Q: What does HSE06 give for ILiO3 (space group P63) (under uniaxial strain of +3% in the [0001] direction)?
A: The calculated min. direct gap is 5.002 eV.

Q: What does HSE06@PBE give for GeO6Sn2Zn (space group R3)?
A: The calculated min. direct gap is 3.216 eV.